{"formula": "vanadium trialuminide", "sg": "I4/mmm", "case": "D022 structure, in shear on (001) along [110], other stresses relaxed", "xc": "r²SCAN", "remark": "run without spin, though a magnetic state lies lower at the highest stress; past the first instability in r2SCAN", "V-Al bond length (most elongated bond of this type) under a shear strain of 21% [Å]": 3.084, "V-Al bond length (most elongated bond of this type) under a shear strain of 24.5% [Å]": 3.145, "V-Al bond length (most elongated bond of this type) under a shear strain of 28% [Å]": 3.207}